DFT results

At the rVV10+SOC level, ordered EuGa0.5Al0.5 (space group No. 160) shows a net moment of 3.67 μB/atom.

According to r²SCAN+D3(BJ)-ATM, ScVO2Br2 (space group Pmm2) has a net moment of 0.33 μB/atom.

According to rVV10, TiAg2 (space group No. 65) has a net moment of 0.47 μB/atom.

According to DFT-r2SCAN, LiBaAgVSe4 (space group No. 82) has a net moment of 0.12 μB/atom.